Computed values

## rhombohedral BaMg2(AsO4)2 (R-3)
r²SCAN results
mean phonon frequency ⟨ω⟩ for Ba atoms: 76 1/cm
mean phonon frequency ⟨ω⟩ for Mg atoms: 339 1/cm
mean phonon frequency ⟨ω⟩ for As atoms: 335 1/cm
mean phonon frequency ⟨ω⟩ for O atoms: 467 1/cm

## rhombohedral CsNbF6 (cesium hexafluoroniobate(V)) (R-3)
r²SCAN results
mean phonon frequency ⟨ω⟩ for Cs atoms: 56 1/cm
mean phonon frequency ⟨ω⟩ for Nb atoms: 263 1/cm
mean phonon frequency ⟨ω⟩ for F atoms: 283 1/cm

## orthorhombic K2ZnSi2O6 (C2221)
r²SCAN results
mean phonon frequency ⟨ω⟩ for K atoms: 120 1/cm
mean phonon frequency ⟨ω⟩ for Zn atoms: 195 1/cm
mean phonon frequency ⟨ω⟩ for Si atoms: 587 1/cm
mean phonon frequency ⟨ω⟩ for O atoms: 488 1/cm

## orthorhombic BaMgSi (barium magnesium silicide) (Pnma)
r²SCAN results
average phonon wavenumber: 160 1/cm
Debye temperature θD from the average phonon frequency: 306 K
widest phononic band gap: 31 1/cm
zero-point energy (ZPE): 29.7 meV/atom
gravimetric heat capacity at constant volume (298 K): 0.372 J/g·K

## tetragonal Sr2MnO3F (P4/nmm)
r2SCAN+U results
mean phonon frequency ⟨ω⟩ for Sr atoms: 142 1/cm
mean phonon frequency ⟨ω⟩ for Mn atoms: 298 1/cm
mean phonon frequency ⟨ω⟩ for O atoms: 384 1/cm
mean phonon frequency ⟨ω⟩ for F atoms: 183 1/cm

## monoclinic PdSO3 (palladium(II) sulfite) (P21/m)
r2SCAN+rVV10 results
mean phonon frequency ⟨ω⟩ for Pd atoms: 182 1/cm
mean phonon frequency ⟨ω⟩ for S atoms: 591 1/cm
mean phonon frequency ⟨ω⟩ for O atoms: 495 1/cm

## rhombohedral Ag3Bi3SnS8 (silver bismuth tin sulfide) (R-3m)
r²SCAN results
mean phonon frequency ⟨ω⟩ for Ag atoms: 65 1/cm
mean phonon frequency ⟨ω⟩ for Bi atoms: 74 1/cm
mean phonon frequency ⟨ω⟩ for Sn atoms: 129 1/cm
mean phonon frequency ⟨ω⟩ for S atoms: 194 1/cm

## orthorhombic intermetallic Sr2Pd2Al (Fdd2)
r²SCAN results
mean phonon frequency ⟨ω⟩ for Sr atoms: 102 1/cm
mean phonon frequency ⟨ω⟩ for Pd atoms: 93 1/cm
mean phonon frequency ⟨ω⟩ for Al atoms: 226 1/cm